ScBiO3 [P-1] | HSE | computed widest gap near the Fermi level 3.273 eV | computed gap between filled and empty levels 3.273 eV
BaMgCu2 [P63/mmc], silver dopant on a copper site, substitution level 1/16 | HSE | substitution energy -0.3 eV
SrNbO3 [I4/mcm] | N12 | density of states within about 0.2 eV of the Fermi level 0.280 states/eV per atom
orthorhombic CuGeO3 [Pmma], V substituting for Ge, 1 in 8 | r2SCAN+rVV10 (remark: not the ground state) | net spin moment of the cell 7 μB | largest spin moment on one atom 0.711 μB